Simulation summary

Compound, Symmetry, System, Method, Remark, Defect formation enthalpy ΔHf [eV]
YNiCuSi2, "I-4m2, #119", "neutral Si vacancy, relative to the pure elements, supercell of 25 atoms", r²SCAN+rVV10, -, 2.97
YSc3Al2N6, "C2/m, #12", "neutral antisite Y on the Sc sublattice (site 2 of 2), relative to the pure elements, supercell of 36 atoms", HSE, doubtful: it includes the strain energy of another functional's geometry, 0.87
WMoGeSi3, "P4/mmm, #123", "neutral Si vacancy (next to 1 Mo, 5 Si and 4 W), relative to the pure elements, supercell of 48 atoms", r²SCAN+SOC, doubtful: it includes the strain energy of another functional's geometry, 2.74
HfZr3S7Se, "P3m1, #156", "neutral antisite Se on the S sublattice (site 3 of 7), relative to the pure elements, supercell of 36 atoms", rev-vdW-DF2, -, 0.57
TaNb2, "Cmmm, #65", "neutral antisite Ta on the Nb sublattice (next to 8 Nb), Ta-rich limit, 24-atom supercell", r²SCAN+SOC, doubtful: it includes the strain energy of another functional's geometry, 0.02
ordered Ge0.875Si0.125, "Pm, #6", "neutral Si vacancy, Si-rich limit, 32-atom supercell", r²SCAN, -, 2.81
LaCu7O12, "Im-3, #204", "neutral antisite La on the Cu sublattice (4-fold site), relative to the pure elements, supercell of 40 atoms", r²SCAN, -, -5.42
Mg4LaZn, "Pmma, #51", "neutral Mg vacancy (next to 2 La, 8 Mg and 2 Zn), relative to the pure elements, supercell of 24 atoms", OFR2, doubtful: it includes the strain energy of another functional's geometry, 1.27